## intermetallic ScBi (P63/mmc, No. 194)
HSE results
calculated band gap with spin-orbit coupling: 0.00 eV

## intermetallic V2Ru3Pt3 (Pmmm, No. 47), Ru-99 Moessbauer spectrometry
r²SCAN results
mean isomer shift against Ru metal: -0.12 mm/s

## TlBSe2S (Cc, No. 9)
r2SCAN+rVV10 results
calculated least direct gap: 1.74 eV
calculated band gap with spin-orbit coupling: 1.10 eV

## Na2RuF6 (P42/mnm)
HSE results
calculated band gap: 2.66 eV

## intermetallic La2Ni4IrSn3 (P-4m2, No. 115)
r²SCAN results
plasma frequency: 3.57 eV
rms Fermi velocity: 3.49 ×10⁵ m/s
resistivity times mean free path: 14.5 ×10⁻¹⁶ Ω m²
lowest plasma frequency: 2.00 eV
highest plasma frequency: 4.14 eV
resistivity times mean free path along best axis: 10.9 ×10⁻¹⁶ Ω m²

## Na2CaCdSb2 (sodium calcium cadmium antimonide) (Pmc21, No. 26)
r2SCAN+rVV10 results
distance to the next valence band: 0.01 eV

## intermetallic Hf5In (Cmmm, No. 65)
r²SCAN results
states at Fermi level with spin-orbit coupling: 1.12 per eV per atom

## Tl2SrCrCl6 (P-1)
r2SCAN+U+rVV10 results
magnetisation: 0.17 T

## KNa2AuO2 (potassium sodium gold oxide) (Pnnm, No. 58)
r2SCAN shifted to the HSE06 gap results
onset of direct absorption at 1 per μm: 3.79 eV
calculated onset above band gap: 0.23 eV
onset of direct absorption at 10 per μm: 4.12 eV
direct absorption at 589 nm: 0.00 per μm
efficiency of an ideal solar cell 0.5 μm thick by direct absorption: 0.4 %

## CeIrGaH (cerium iridium gallium hydride) (P4/nmm, No. 129)
r²SCAN results
site moments (Ce): 0.76 μB
site moments (Ir): -0.05 μB

## Ba3As2P (P-62m, No. 189)
r2SCAN+rVV10 results
elastic constant (C11): 60.0 GPa
elastic constant (C12): 30.1 GPa
elastic constant (C13): 27.4 GPa
elastic constant (C33): 61.7 GPa
elastic constant (C44): 24.9 GPa

## intermetallic Mg2AlSn (I4/mmm, No. 139)
r²SCAN results
mean Bader charge (Mg): 1.48 e
mean Bader charge (Al): -1.03 e
mean Bader charge (Sn): -1.94 e

## Ca4MgAl2Si3O14 (P1, No. 1)
r²SCAN results
hole mass (along a): 1.9 m_e

## trigonal Tl2MoO4
r²SCAN results
nearest neighbours (Mo–O): 1.77 Å
nearest neighbours (Tl–O): 2.40 Å

## Cs2NaAs7 (P21/c)
r2SCAN+rVV10 results
electron effective mass: 1.00 electron masses

## La2Cu7Ga3 (P2/m)
r²SCAN results
nearest neighbours (Cu–Ga): 2.53 Å
nearest neighbours (Cu–Cu): 2.54 Å
nearest neighbours (La–Cu): 2.98 Å